1. La10ThCoNiSb11 in P1: r2SCAN ΔH_f -1.33 eV per atom
2. Pr₇Pt₃ in P6₃mc: r2SCAN mass density 8.80 g/cc, energy relative to competing phases -11 meV atom⁻¹, total DOS at the Fermi energy 1.02 per eV per atom
3. CeMnFeB₆ in Pmmm: r2SCAN mass density 6.38 g/cc, energy relative to competing phases 4 meV atom⁻¹, E_coh per atom 5.98 eV per atom, total DOS at the Fermi energy 0.26 per eV per atom
4. MnB in Cmcm: r2SCAN compression modulus 254 GPa